InGaZnO$_4$ (amorphous), Zn atom (bonded to 5 O; 3.52 Å from the defect) at interstitial H (charge -1; as H on metal; nearest metals Zn at 1.7 Å, In at 1.8 Å, Ga at 2.9 Å, Zn at 3.0 Å and In at 3.2 Å); r²SCAN (remark: not checked against measurements; a learned potential made the glass; usually not the lowest form at this charge; includes a lasting rearrangement of the glass; without the cell's charged background, about 0.2 eV higher per unit of positive charge; with the core hole its sign may differ); initial-state Zn 1s binding-energy shift (relative to its element's mean in the defect-free film): 0.14 eV; initial-state Zn 1s binding-energy shift (relative to the same atom without the defect): -0.03 eV
amorphous In-Zn-O with In:Zn = 1:3, Zn atom (neighbours O at 1.93, 1.98 and 2.00 Å; H at 1.69 Å; nearest metal Zn at 2.83 Å; 1.69 Å from the defect) at an O vacancy holding one H (charge +1; as H on metal; the missing O was bonded to 1 In and 3 Zn; nearest metals Zn at 1.9 Å, Zn at 2.0 Å, In at 2.3 Å, Zn at 2.4 Å and Zn at 3.1 Å); r²SCAN (remark: not checked against measurements; a learned potential made the glass; without the cell's charged background, about 0.2 eV higher per unit of positive charge; with the core hole its sign may differ); initial-state Zn 1s binding-energy shift (relative to its element's mean in the defect-free film): 0.94 eV; initial-state Zn 1s binding-energy shift (relative to the same atom without the defect): 0.77 eV
amorphous oxide with a metal composition of In:Ga:Zn = 1:1:2, Zn atom (bonded to 4 O; 3.63 Å from the defect) at interstitial H (charge -1; as a hydroxyl; nearest metals Zn at 2.3 Å, Zn at 2.4 Å, In at 2.5 Å, Ga at 2.6 Å and Ga at 2.8 Å); r²SCAN (remark: not checked against measurements; a learned potential made the glass; it may ionize in a larger cell; metals trap two of the electrons, and in HSE06 such forms are almost never as stable as charge +1; without the cell's charged background, about 0.2 eV higher per unit of positive charge; with the core hole its sign may differ); initial-state Zn 1s binding-energy shift (relative to its element's mean in the defect-free film): 0.54 eV; initial-state Zn 1s binding-energy shift (relative to the same atom without the defect): -0.02 eV
amorphous oxide with a metal composition of In:Ga:Zn = 1:3:2, Zn atom (bonded to 4 O; 3.45 Å from the defect) at interstitial H (charge -1; as a hydroxyl; nearest metals Ga at 2.4 Å, In at 2.7 Å, In at 2.8 Å, Ga at 3.1 Å and Zn at 3.4 Å); r²SCAN (remark: not checked against measurements; a learned potential made the glass; metals trap two of the electrons, and in HSE06 such forms are almost never as stable as charge +1; without the cell's charged background, about 0.2 eV higher per unit of positive charge; with the core hole its sign may differ); initial-state Zn 1s binding-energy shift (relative to its element's mean in the defect-free film): -0.08 eV; initial-state Zn 1s binding-energy shift (relative to the same atom without the defect): 0.23 eV
amorphous oxide with a metal composition of In:Ga:Zn = 2:1:2, Zn atom (bonded to 5 O; to 4 O without the defect; 3.00 Å from the defect) at interstitial H (charge -1; as a hydroxyl; nearest metals Zn at 2.6 Å, In at 2.7 Å, In at 2.7 Å, In at 2.8 Å and Zn at 3.0 Å); r²SCAN (remark: not checked against measurements; a learned potential made the glass; metals trap two of the electrons, and in HSE06 such forms are almost never as stable as charge +1; includes a lasting rearrangement of the glass; without the cell's charged background, about 0.2 eV higher per unit of positive charge; with the core hole its sign may differ); initial-state Zn 1s binding-energy shift (relative to its element's mean in the defect-free film): -0.49 eV; initial-state Zn 1s binding-energy shift (relative to the same atom without the defect): -0.23 eV
amorphous In-Ga-Zn oxide (In:Ga:Zn = 3:1:2), Zn atom (bonded to 4 O; to 5 O without the defect; 3.05 Å from the defect) at an O vacancy holding one H (charge +1; as H on metal; the missing O was bonded to 2 In and 2 Zn; nearest metals Zn at 1.9 Å, In at 2.1 Å, In at 2.9 Å, Zn at 3.1 Å and Ga at 3.1 Å); r²SCAN (remark: not checked against measurements; a learned potential made the glass; without the cell's charged background, about 0.2 eV higher per unit of positive charge; with the core hole its sign may differ); initial-state Zn 1s binding-energy shift (relative to its element's mean in the defect-free film): 0.34 eV; initial-state Zn 1s binding-energy shift (relative to the same atom without the defect): 0.32 eV
amorphous oxide with a metal composition of In:Ga:Zn = 2:1:3, Zn atom (bonded to 4 O; 3.35 Å from the defect) at interstitial H (charge -1; as H on metal; nearest metals Zn at 1.6 Å, Zn at 1.7 Å, In at 2.9 Å, In at 3.1 Å and Zn at 3.3 Å); r²SCAN (remark: not checked against measurements; a learned potential made the glass; usually not the lowest form at this charge; without the cell's charged background, about 0.2 eV higher per unit of positive charge; with the core hole its sign may differ); initial-state Zn 1s binding-energy shift (relative to its element's mean in the defect-free film): -0.16 eV; initial-state Zn 1s binding-energy shift (relative to the same atom without the defect): 0.05 eV
amorphous Ga-Zn oxide (Ga:Zn = 1:5), Zn atom (bonded to 4 O; 3.16 Å from the defect) at interstitial H (charge -1; as H on metal; nearest metals Zn at 1.6 Å, Zn at 2.7 Å, Zn at 2.8 Å, Zn at 3.0 Å and Zn at 3.2 Å); r²SCAN (remark: not checked against measurements; a learned potential made the glass; usually not the lowest form at this charge; includes a lasting rearrangement of the glass; without the cell's charged background, about 0.2 eV higher per unit of positive charge; with the core hole its sign may differ); initial-state Zn 1s binding-energy shift (relative to its element's mean in the defect-free film): 0.04 eV; initial-state Zn 1s binding-energy shift (relative to the same atom without the defect): -0.10 eV
amorphous oxide with a metal composition of In:Ga:Zn = 1:1:4, Zn atom (neighbours O at 1.94, 1.99 and 2.01 Å; H at 1.67 Å; nearest metal Zn at 2.76 Å; 1.67 Å from the defect) at interstitial H (charge -1; as H on metal; nearest metals Zn at 1.7 Å, Zn at 1.7 Å, In at 2.8 Å, Ga at 3.0 Å and Zn at 3.4 Å); r²SCAN (remark: not checked against measurements; a learned potential made the glass; usually not the lowest form at this charge; without the cell's charged background, about 0.2 eV higher per unit of positive charge; with the core hole its sign may differ); initial-state Zn 1s binding-energy shift (relative to its element's mean in the defect-free film): 0.30 eV; initial-state Zn 1s binding-energy shift (relative to the same atom without the defect): 0.57 eV
amorphous oxide with a metal composition of In:Ga:Zn = 5:1:3, Zn atom (bonded to 4 O; to 5 O without the defect; 3.63 Å from the defect) at interstitial H (charge -1; as a hydroxyl; nearest metals Zn at 2.6 Å, In at 2.6 Å, Zn at 3.0 Å, In at 3.0 Å and In at 3.2 Å); r²SCAN (remark: not checked against measurements; a learned potential made the glass; it may ionize in a larger cell; metals trap two of the electrons, and in HSE06 such forms are almost never as stable as charge +1; includes a lasting rearrangement of the glass; without the cell's charged background, about 0.2 eV higher per unit of positive charge; with the core hole its sign may differ); initial-state Zn 1s binding-energy shift (relative to its element's mean in the defect-free film): -0.17 eV; initial-state Zn 1s binding-energy shift (relative to the same atom without the defect): 0.39 eV
amorphous oxide with a metal composition of In:Ga:Zn = 1:3:6, Zn atom (bonded to 4 O; 3.98 Å from the defect) at an O vacancy (charge +2; the missing O was bonded to 1 Ga and 2 Zn; nearest metals Zn at 1.9 Å, Ga at 2.4 Å, Zn at 2.5 Å, Ga at 2.8 Å and Zn at 3.6 Å); r²SCAN (remark: not checked against measurements; a learned potential made the glass; without the cell's charged background, about 0.2 eV higher per unit of positive charge; with the core hole its sign may differ); initial-state Zn 1s binding-energy shift (relative to its element's mean in the defect-free film): 0.25 eV; initial-state Zn 1s binding-energy shift (relative to the same atom without the defect): -0.13 eV
amorphous In-Zn-O with In:Zn = 1:1, Zn atom (bonded to 4 O; 2.46 Å from the defect) at an O vacancy holding two H (charge +2; as one H on metal and a hydroxyl; the missing O was bonded to 2 In and 1 Zn; nearest metals Zn at 1.9 Å, In at 2.0 Å, In at 2.3 Å, In at 3.2 Å and In at 3.4 Å); r²SCAN (remark: not checked against measurements; a learned potential made the glass; without the cell's charged background, about 0.2 eV higher per unit of positive charge; with the core hole its sign may differ); initial-state Zn 1s binding-energy shift (relative to its element's mean in the defect-free film): 0.21 eV; initial-state Zn 1s binding-energy shift (relative to the same atom without the defect): 0.25 eV
amorphous oxide with a metal composition of In:Ga:Zn = 5:1:6, Zn atom (bonded to 5 O; to 4 O without the defect; 2.61 Å from the defect) at interstitial H (charge +1; as a hydroxyl; nearest metals Zn at 2.6 Å, Ga at 2.7 Å, Zn at 2.8 Å, Zn at 2.8 Å and In at 2.9 Å); r²SCAN (remark: not checked against measurements; a learned potential made the glass; without the cell's charged background, about 0.2 eV higher per unit of positive charge; with the core hole its sign may differ); initial-state Zn 1s binding-energy shift (relative to its element's mean in the defect-free film): 0.35 eV; initial-state Zn 1s binding-energy shift (relative to the same atom without the defect): 0.29 eV
amorphous In-Zn-O with In:Zn = 1:2, Zn atom (bonded to 4 O; 3.83 Å from the defect) at an O vacancy (charge 0; the missing O was bonded to 1 In and 3 Zn; nearest metals In at 1.3 Å, Zn at 1.7 Å, Zn at 2.4 Å, Zn at 2.6 Å and Zn at 3.5 Å); r²SCAN (remark: not checked against measurements; a learned potential made the glass; with the core hole its sign may differ); initial-state Zn 1s binding-energy shift (relative to its element's mean in the defect-free film): -0.42 eV; initial-state Zn 1s binding-energy shift (relative to the same atom without the defect): -0.34 eV
amorphous In-Zn-O with In:Zn = 1:5, Zn atom (bonded to 5 O; 3.58 Å from the defect) at an O vacancy holding one H (charge +1; as H on metal; the missing O was bonded to 4 Zn; nearest metals Zn at 1.8 Å, Zn at 1.8 Å, Zn at 2.4 Å, Zn at 2.9 Å and Zn at 3.1 Å); r²SCAN (remark: not checked against measurements; a learned potential made the glass; without the cell's charged background, about 0.2 eV higher per unit of positive charge; with the core hole its sign may differ); initial-state Zn 1s binding-energy shift (relative to its element's mean in the defect-free film): -0.36 eV; initial-state Zn 1s binding-energy shift (relative to the same atom without the defect): -0.07 eV
amorphous Ga-Zn oxide (Ga:Zn = 1:2), Zn atom (bonded to 4 O and 1 H; to 4 O without the defect; 2.23 Å from the defect) at interstitial H (charge -1; as H on metal; nearest metals Ga at 1.5 Å, Zn at 2.2 Å, Zn at 2.3 Å, Zn at 2.9 Å and Zn at 3.4 Å); r²SCAN (remark: not checked against measurements; a learned potential made the glass; usually not the lowest form at this charge; without the cell's charged background, about 0.2 eV higher per unit of positive charge; with the core hole its sign may differ); initial-state Zn 1s binding-energy shift (relative to its element's mean in the defect-free film): -0.37 eV; initial-state Zn 1s binding-energy shift (relative to the same atom without the defect): -0.07 eV